Computed values

PET-MAD-S 1.6 (machine-learned potential) predicts that SiO2 (space group P6222) has an energy difference ΔE with respect to the P3221 phase of 11.33 meV atom⁻¹. PBEsol predicts that rutile germanium dioxide (space group P42/mnm) (remark: doubtful: it includes the strain energy of another functional's geometry) has an energy difference ΔE with respect to the P3221 phase of -141.3 meV atom⁻¹. r2SCAN+rVV10 predicts that Se (space group P3121) (remark: doubtful: it includes the strain energy of another functional's geometry) has an energy difference ΔE with respect to the P3221 phase of 0.04 meV atom⁻¹. r²SCAN predicts that tellurium (space group Cmmm) (remark: doubtful: it includes the strain energy of another functional's geometry) has an energy difference ΔE with respect to the P3221 phase of 58.44 meV atom⁻¹. PET-MAD-S 1.6 (machine-learned potential) predicts that rock-salt HgTe (space group Fm-3m) has an energy difference ΔE with respect to the P3221 phase of 108.6 meV atom⁻¹.